ordered Cd0.25Zn0.75S0.75Se0.25 (Pm) was studied in Stillinger-Weber (force field), where its G_VRH equals 34.13 GPa, its aggregate Young's modulus Y (VRH) equals 89.14 GPa, its ν (Hill average) equals 0.306, its longitudinal sound velocity vl (polycrystalline) equals 5.155 km s⁻¹, its isotropic aggregate VS equals 2.725 km s⁻¹ and its θD^el equals 324.4 K.
Within AM05, FeSi-type osmium monosilicide is found to have a G_VRH of 94.55 GPa, an aggregate Young's modulus Y (VRH) of 251.0 GPa, an elastic tensor component C11 of 300.1 GPa, an elastic tensor component C12 of 212.9 GPa and an elastic tensor component C44 of 157.8 GPa.
Within PET-OMat-S (machine-learned potential), ordered WTiSi1.5Ge0.5 (Pm) is found to have a G_VRH of 72.98 GPa and an aggregate Young's modulus Y (VRH) of 189.5 GPa.
Cu6SnMoS8 (Pm) was studied in PET-MAD-S 1.6 (machine-learned potential), where its G_VRH equals 25.03 GPa, its aggregate Young's modulus Y (VRH) equals 67.73 GPa, its ν (Hill average) equals 0.353, its longitudinal sound velocity vl (polycrystalline) equals 4.832 km s⁻¹, its isotropic aggregate VS equals 2.305 km s⁻¹ and its θD^el equals 290.4 K.
Within MACE-MPA-0 (machine-learned potential), Co2CuNi (Cmmm) is found to have a G_VRH of 92.87 GPa, an aggregate Young's modulus Y (VRH) of 241.3 GPa, a ν (Hill average) of 0.299, a longitudinal sound velocity vl (polycrystalline) of 6.035 km s⁻¹, an isotropic aggregate VS of 3.231 km s⁻¹ and a θD^el of 480.1 K.
Measurements on BP (F-43m) find a shear modulus of 136 GPa, a Young's modulus of 324 GPa, a C11 of 315 GPa (cubic, single crystal, 298 K), a C12 of 100 GPa (293 K) and a C44 of 160 GPa (zincblende, 298 K, Brillouin scattering). Within LDA, zinc-blende boron phosphide (F-43m) is found to have a G_VRH of 171.9 GPa, an aggregate Young's modulus Y (VRH) of 387.3 GPa, an elastic tensor component C11 of 359.9 GPa, an elastic tensor component C12 of 79.25 GPa and an elastic tensor component C44 of 196.9 GPa.
InGaAlAs3 (P3m1) was studied in GFN1-xTB (tight binding), where its G_VRH equals 18.19 GPa, its aggregate Young's modulus Y (VRH) equals 49.61 GPa, its elastic tensor component C11 equals 93.30 GPa, its elastic tensor component C12 equals 46.17 GPa, its elastic tensor component C13 equals 42.47 GPa and its elastic tensor component C33 equals 95.83 GPa.
TaMo (Cmmm) was studied in SevenNet-l3i5 (machine-learned potential), where its G_VRH equals 49.46 GPa, its aggregate Young's modulus Y (VRH) equals 138.4 GPa, its ν (Hill average) equals 0.399, its longitudinal sound velocity vl (polycrystalline) equals 4.665 km s⁻¹, its isotropic aggregate VS equals 1.913 km s⁻¹ and its θD^el equals 250.6 K.